Calculated properties

- rhombohedral ordered Sc0.5In0.5N in R-3m, no. 166, (0001) biaxial strain, ε = -0.8%: PET-OMat-S+D3(BJ) (machine-learned potential) volume 12 Å³ per atom
- WSeTe, sheet, +0.5% uniaxial strain along a shortest lattice vector: DFT-r2SCAN calculated smallest direct gap 1.348 eV
- tetragonal Al3Cu8Ni in I-4m2, no. 119: DFT-r2SCAN density of states within about 0.4 eV of the Fermi level 0.330 states/eV per atom
- SiWO5 in Pm: HSE06@PBE calculated smallest direct gap 4.517 eV
- tetragonal Ga2Pt2Y in I4/mmm, no. 139: PET-OMat-S (machine-learned potential) elastic constant C44 51.36 GPa, Poisson's ratio (Hill average) 0.351, longitudinal speed of sound in a polycrystal 3.870 km/s, transverse speed of sound in a polycrystal 1.854 km/s, elastic Debye temperature 235.1 K
- rhombohedral Al5Sb4Bi in R3m, no. 160: PET-OMat-S+D3(BJ) (machine-learned potential) lowest optical phonon at the zone centre (negative if imaginary) 30.82 cm⁻¹
- HfSSe in P21/m: GW (G₀W₀@PBE) calculated band gap 1.3 eV
- TiSiC2 in P63mc, -1% biaxial strain in the (0001) plane: PET-MAD-S 1.6 (machine-learned potential) volume 12 Å³ per atom
- ZrTi2Zn2Sn2 in Fmmm, on the lattice of ZrTi2Cd2Sn2: DFT (LDA) density of states within about 0.2 eV of the Fermi level 0.765 states/eV per atom
- SrAl4 in I4/mmm, -3% uniaxial strain along [001]: DFT-PBE density of states within about 0.2 eV of the Fermi level 0.265 states/eV per atom, energy relative to the unstrained cell 7.041 meV/atom, uniaxial stress, positive in tension -3.308 GPa
- wurtzite tin carbide, (0001) biaxial strain, ε = +0.75%: PW91 hole mass (harmonic mean over directions) 0.211 m_e
- monoclinic Mo3TiS4Se4 in Pm, no. 6: PBE+D3(BJ) density 5.768 g/cm³, mean distance to the nearest neighbour 2.442 Å, lattice constant a 5.641 Å, lattice constant b 3.239 Å, lattice constant c 12.29 Å, β of the conventional cell 91.20 °
- tetragonal AlAgPtIr in P4mm, no. 99, constrained to the CoPtAgAl lattice: SCAN density of states within about 0.2 eV of the Fermi level 0.490 states/eV per atom, mean Fermi velocity 5.556 10⁵ m/s
- tetragonal Sn3ZnO4 in I4mm, no. 107, -1% axial strain in the [001] direction: r2SCAN+D3(BJ) calculated band gap 1.5 eV
- trigonal WTaN2 in P3m1, no. 156, (0001) biaxial strain, ε = +4.5%: DFT-PBE lattice constant a 3.202 Å, lattice constant c 5.939 Å, density 12.37 g/cm³, mean distance to the nearest neighbour 1.973 Å, shortest distance from Ta to its first shell of neighbours 1.981 Å, longest distance from Ta to its first shell of neighbours 2.081 Å
- rhombohedral Bi3Sb5 in R3m, no. 160, (0001) biaxial strain, ε = -0.75%: DFT-PBEsol (remark: doubtful: the gap is so narrow that the bands may be crossed or inverted) calculated smallest direct gap 0.108 eV
- zirconium ditelluride, 2D sheet, in-plane strain: +3%, biaxial: DFT-PBE (remark: without LO-TO splitting) highest zone-center phonon 199 cm⁻¹
- aluminum arsenide, [001]–[110] shear strain: +3%: DFT-PBE lowest optical phonon at the zone centre (negative if imaginary) 341.7 cm⁻¹, mean electronic relative permittivity 9.565; vs measured: unstrained AlAs (zinc-blende, F-43m): electronic permittivity 8.2
- trigonal SnVS4 in P-3m1, no. 164: DFT (LDA) largest spin moment on one atom 1.013 μB
- TiO2(B) in C2/m, -0.75% biaxial strain in the (100) plane: rigid-ion Morse (force field) (remark: doubtful: it relaxed to a cell whose proportions differ from the given one's by over 8%) energy relative to the unstrained cell 0.814 meV/atom, mean in-plane stress, positive in tension -1.508 GPa
- rhombohedral SnPbBr4 in R-3m, no. 166: r2SCAN+rVV10 formation energy -1.1 eV per atom
- rhombohedral nickel monoaluminide in R-3m, no. 166: DFT (LDA) lowest optical phonon at the zone centre (negative if imaginary) 203.8 cm⁻¹
- orthorhombic InSc6YN8 in Cmmm, no. 65, +4.5% biaxial strain in (001), no Poisson relaxation: DFT-PBE electron effective mass 0.29 electron masses
- RbCuInN2 in P-4m2: TPSS density of states within about 0.2 eV of the Fermi level 0.899 states/eV per atom